Calculated properties

product complex for the gas-phase protonolysis reaction Nb(CH3O)5 + HI → Nb(CH3O)4I + CH3OH, calculated as a singlet by PBE0-D3(BJ)//ωB97X-D3(BJ) (remark: not checked against measurements) -> enthalpy at 298 K relative to the separated reactants -100.5 kJ/mol
reaction intermediate of BBr3 + TiCl4 → BBr2Cl + TiBrCl3 (ligand exchange, gas phase), singlet spin state, old bonds retained alongside the new by PBE0-D3(BJ)//ωB97X-D3(BJ) (remark: not checked against measurements) -> enthalpy at 298 K relative to the separated reactants 9.9 kJ/mol
an intermediate of the gas-phase ligand exchange HfI4 + Ga(CH3)3 → Hf(CH3)I3 + Ga(CH3)2I, singlet, with both the old and the new bonds, off the path by PBE0-D3(BJ)//ωB97X-D3(BJ) (remark: not checked against measurements) -> enthalpy at 298 K relative to the separated reactants -43.3 kJ/mol
the reactant complex of the gas-phase silylation ScCp2Cl + Si2H6 → Sc(SiH3)Cp2 + SiH3Cl, singlet by PBE0-D3(BJ)//ωB97X-D3(BJ) (remark: not checked against measurements) -> enthalpy at 298 K relative to the separated reactants -31.3 kJ/mol
the reactant complex of the gas-phase ligand exchange WOF4 + SiH(CH3)3 → WH(O)F3 + SiF(CH3)3, singlet by ωB97M-V//ωB97X-D3(BJ) (remark: not checked against measurements) -> enthalpy at 298 K relative to the separated reactants -38.1 kJ/mol
intermediate of the gas-phase addition MoO2(acac)2 + NH3 → Mo(NH2O)(acac)2(OH), singlet, whose only reacting bonds are the old H-N and the new N-O; acac: acetylacetonate by PBE0-D3(BJ)//ωB97X-D3(BJ) (remark: not checked against measurements) -> enthalpy at 298 K relative to the separated reactants 221.3 kJ/mol
pre-reactive complex for the protonolysis reaction InF3 + H2O2 → In(OOH)F2 + HF in the gas phase, calculated as a singlet by PW6B95-D3(BJ)//ωB97X-D3(BJ) (remark: not checked against measurements) -> enthalpy at 298 K relative to the separated reactants -90.1 kJ/mol
the product complex of the gas-phase protolysis Rh(C2H4)2(acac) + HI → Rh(C2H4)2I + Hacac, singlet; Hacac: acetylacetone (enol), acac: acetylacetonate by PBE0-D3(BJ)//ωB97X-D3(BJ) (remark: not checked against measurements) -> enthalpy at 298 K relative to the separated reactants -71.6 kJ/mol
reactant complex of the gas-phase abstraction Rh(EtCp)(CO)2 + Cl → Rh(cyclo[C(CH2CH2)CHCHCHCH])(CO)2 + HCl, doublet spin state by PBE0-D3(BJ)//ωB97X-D3(BJ) (remark: not checked against measurements) -> enthalpy at 298 K relative to the separated reactants -148.6 kJ/mol
the reactant complex of the gas-phase abstraction Rh(EtCp)(CO)2 + F → Rh(cyclo[C(CH2CH2)CHCHCHCH])(CO)2 + HF, doublet by r²SCAN-D4//ωB97X-D3(BJ) (remark: not checked against measurements) -> enthalpy at 298 K relative to the separated reactants -201.6 kJ/mol
pre-reactive complex of the abstraction AlF3 + GeH3 → AlF2 + GeH3F in the gas phase, doublet spin state by PBE0-D3(BJ)//ωB97X-D3(BJ) (remark: not checked against measurements) -> enthalpy at 298 K relative to the separated reactants -41.9 kJ/mol
an intermediate of the gas-phase ligand exchange RhF6 + Zn(C2H5)2 → Rh(C2H5)F5 + Zn(C2H5)F, quartet, whose only reacting bonds are the old Zn-C and the new Zn-F by PBE0-D3(BJ)//ωB97X-D3(BJ) (remark: not checked against measurements) -> enthalpy at 298 K relative to the separated reactants -344.8 kJ/mol
intermediate of the gas-phase reaction Mo(N(CH3)2)4 + cyclo[NHSiH2NHSiH2] → Mo(NHSiH2NHSiH2N(CH3)2)(N(CH3)2)3, singlet, whose only reacting bonds are the old Mo-N and the old Si-N and the new Si-N, off the path; second reactant: a molecular model of a silazane ring of two Si; surface modeled: silicon nitride by PBE0-D3(BJ)//ωB97X-D3(BJ) (remark: not checked against measurements; a structure keeps a stray imaginary mode) -> enthalpy at 298 K relative to the separated reactants -35.0 kJ/mol
reactant complex (RC) for the ligand-exchange reaction WH2Br3 + AlH3 → WH3Br2 + AlH2Br in the gas phase, doublet spin state by PBE0-D3(BJ)//ωB97X-D3(BJ) (remark: not checked against measurements; strong spin-orbit coupling is left out) -> enthalpy at 298 K relative to the separated reactants -126.7 kJ/mol
complex of PtClF5 with Al(CH3)2F formed when PtF6 and Al(CH3)2Cl exchange ligands in the gas phase, triplet electronic state by r²SCAN-D4//ωB97X-D3(BJ) (remark: not checked against measurements; strong spin-orbit coupling is left out) -> enthalpy at 298 K relative to the separated reactants -392.7 kJ/mol
pre-reactive complex for the protonolysis reaction BBr2OH + H2O → BBr(OH)2 + HBr in the gas phase, calculated as a singlet by r²SCAN-D4//ωB97X-D3(BJ) (remark: not checked against measurements) -> enthalpy at 298 K relative to the separated reactants -36.5 kJ/mol